First-principles data

Within DFT-PBE, CoH3Zr(100) (Cmcm, #63) (7.1-Å-thick slab) is found to have a distance between the top and bottom atomic planes of the slab of 5.794 Å and a closest atom–atom distance of 1.604 Å.
CrHTi(110) (Amm2, #38) (7.5-Å-thick slab) was studied in DFT-PBEsol (remark: doubtful), where its distance between the top and bottom atomic planes of the slab equals 6.571 Å and its closest atom–atom distance equals 1.677 Å.
Within DFT-PBE, SSb2Te2(010) (C2/m, #12) (6.2-Å-thick slab) (remark: doubtful: the cells may differ in a second way, such as a distortion that only some of them made, so their differences needn't come from the stated change) is found to have a distance between the top and bottom atomic planes of the slab of 4.311 Å.
The (100) surface of HfO2 (P42/nmc) (8.9 Å film) was studied in DFT-PBEsol, where its distance between the top and bottom atomic planes of the slab equals 7.243 Å.
cubic Li2S(111) (16.4-Å-thick slab) was studied in DFT-PBEsol (remark: doubtful), where its distance between the top and bottom atomic planes of the slab equals 14.53 Å and its closest atom–atom distance equals 2.416 Å.
Within DFT-PBE, rocksalt HNi(110) (21.1-Å-thick slab) is found to have a distance between the top and bottom atomic planes of the slab of 19.61 Å and a closest atom–atom distance of 1.724 Å.
ClCsFH(010) (Ima2, #46) (3.4-Å-thick slab) was studied in DFT-PBEsol, where its distance between the top and bottom atomic planes of the slab equals 2.403 Å and its closest atom–atom distance equals 1.036 Å.
H2KRb(11-20) (R-3m, #166) (4.1-Å-thick slab) was studied in DFT-PBE, where its distance between the top and bottom atomic planes of the slab equals 2.083 Å and its closest atom–atom distance equals 2.583 Å.